Simulation summary

Compound	Symmetry	Case	Method	Remark	Result
α-gallium nitride	-	B_{Ga}–Cd_{Ga} complex	r2SCAN	-	transition level above valence band (+1/0) -0.12 eV; transition level above valence band (0/-1) 0.27 eV
MgHgSe2	P-4m2	Mg vacancy	r2SCAN+rVV10 with HSE06 band edges	further charges may be stable	unpaired electrons (charge +2) 0.00; unpaired electrons (charge 0) 0.00; unpaired electrons (charge -1) 1; unpaired electrons (charge -2) 0.00
orthorhombic antiperovskite Ca₃SiO	Pnma, no. 62	neutral Vac_{O}, O-rich	r2SCAN	-	formation energy 7.32 eV
SrAl₂In₂	I4/mmm, no. 139	disordered solid solution	r2SCAN	-	mean nearest neighbour distances (Al–Al) 2.70 Å; mean nearest neighbour distances (Al–In) 2.80 Å; mean nearest neighbour distances (In–In) 2.91 Å
K₂AlF₅·H₂O	Cmcm, no. 63	self-trapped electron polaron	r2SCAN	no self-trapped carrier was found	trapping energy 0.00 eV
lutetium bismuth oxide LuBiO₃	C2/c, no. 15	Oᵢ	r2SCAN with HSE06 band edges	-	transition level above valence band (+2/0) 0.83 eV; transition level below conduction band (+2/0) 3.27 eV; transition level above valence band (0/-2) 1.75 eV; transition level below conduction band (0/-2) 2.35 eV
SrCo2Ge2	I4/mmm	neutral Sr vacancy, Sr-rich	r2SCAN	-	formation energy 3.69 eV
Ag₂CdGeO₄	I4̄, no. 82	(301)-oriented surface, terminated by a half-occupied layer of O, with Ag, O and Cd beneath	r2SCAN	-	work function 4.71 eV
ytterbium gold silicide YbAu₂Si₂	I4/mmm, no. 139	(101)-oriented surface, terminated by a half-occupied layer of Yb, with Au beneath	r2SCAN	-	tensile surface stress averaged over directions 0.6 N/m
Si2N2O	Cmc21	N on O's site next to interstitial H	HSE06	-	binding energy (positive if they attract) (N_O(0) + H_i(+1) → N_O–H_i(+1)) 0.79 eV; binding energy (positive if they attract) (N_O(-1) + H_i(+1) → N_O–H_i(0)) 2.89 eV; binding energy (positive if they attract) (N_O(-1) + H_i(-1) → N_O–H_i(-2)) -0.52 eV
beta-thorium tetrachloride	-	Thᵢ	r2SCAN+rVV10 with HSE06 band edges	From another starting structure this defect rearranged the whole cell, so a lower form exists, its energies are upper limits, and its levels may be wrong	unpaired electrons (charge +4) 0.00; unpaired electrons (charge +3) 1; unpaired electrons (charge +2) 0.00; unpaired electrons (charge +1) 1; unpaired electrons (charge -1) 1; unpaired electrons (charge -2) 2
InGaZnO₄ (IGZO)	P2/m, no. 10	Hf_{In}–Hf_{In} complex, an ordered alloy	HSE06	-	net spin moment (charge +2) 0 μB
TmMoO4F	C2/m	Mo on Tm's site, in the growth that favours it most	r2SCAN with HSE06 band edges	further charges may be stable	formation energy with Fermi level at valence band top (charge +3) -5.16 eV; formation energy with Fermi level at valence band top (charge +2) -3.70 eV; formation energy with Fermi level at valence band top (charge +1) -1.39 eV; formation energy with Fermi level at valence band top (charge 0) 1.75 eV
BaCuScSeS₂	Cmcm, no. 63	(100)-oriented surface, BaCuScSeS₂-terminated, with BaCuScSeS₂ beneath	r2SCAN	-	filled surface states above valence top 0.12 eV; empty surface states below conduction bottom 0.11 eV; tensile surface stress averaged over directions 0.9 N/m
Zn₂Ge₂AsP₃	C2, no. 5	Vac_{As}	r2SCAN with HSE06 band edges	further charges may be stable	zero phonon line (electron capture at charge 0) 1.14 eV; relaxation energy (electron capture at charge 0) 0.23 eV; mean phonon energy (electron capture at charge 0) 27 meV; lower bound on the Huang Rhys factor (electron capture at charge 0) 8.6; classical barrier to nonradiative capture (electron capture at charge 0) 0.90 eV; emission peak if radiative (electron capture at charge 0) 0.91 eV
alpha-iron tetraphosphide	-	Se_{P}, site 4e at 0.07 0.72 0.86, in the growth that favours it most	r2SCAN with HSE06 band edges	further charges may be stable	formation energy with Fermi level in mid gap 0.83 eV